First-principles data

With RPBE, we obtain for GaAlP2 (P3m1) (at 20 GPa) a volume per atom of 17.8 Å³ per atom.
With HSE06@PBE, we obtain for Ge₂SeTe (Cm) (+2.4% [100]/[010] shear strain) (remark: doubtful: a label or description may not fit the structure that was computed) a calculated direct band gap of 0.945 eV.
Calculations on NiAgCu4Al2 (R3m) (-0.8% uniaxial strain along [11-20]) with PBEsol yield a density of states N(E) averaged over approximately EF ± 0.2 eV of 0.305 states/eV per atom, an E(ε) − E(0) of 0.003 meV/atom and a tension-positive uniaxial stress of -0.046 GPa.
Calculations on MgSSeZn (Pmm2) (under uniaxial strain of +1% in the [001] direction) with PBE yield a static k value of 8.5.
With HSE06, we obtain for RbOH (P21/m) (-0.75% biaxial strain in the (010) plane) a calculated direct band gap of 5.104 eV.
With PBEsol, we obtain for CdO₂Zn (P3m1) (-0.5% (0001) biaxial strain) a volume per atom of 13.9 Å³ per atom.
With PBE, we obtain for O₄Y₂Zn (R3m) (-1.5% (112̄0) biaxial strain) an electron effective mass of 0.39 m_e.
Calculations on Bi₄Se₃Te₃ (Pm) ((001) biaxial strain, ε∥ = +1.5%, ε⊥ = 0) with PBE+D3(BJ) yield a mean NN distance of 2.887 Å, a shortest Te nearest-neighbour distance of 2.947 Å and a longest center-to-vertex distance in the Te coordination polyhedron of 3.353 Å.